Calculated properties

| formula | case | theory | remark | ¹⁷O NMR quadrupolar coupling parameter C_Q [MHz] |
|---|---|---|---|---|
| amorphous-phase InGaZnO₄ | O atom (bonded to 2 Ga and 1 Zn; 3.50 Å from the defect) at an O vacancy holding one H (charge +1; as H on metal; the missing O was bonded to 1 In and 3 Zn; nearest metals Zn at 1.8 Å, Zn at 2.0 Å, In at 2.2 Å, Zn at 2.6 Å and Ga at 3.3 Å) | HSE06 on r²SCAN geometries | such values missed their lab check; a learned potential made the glass | 5.27 |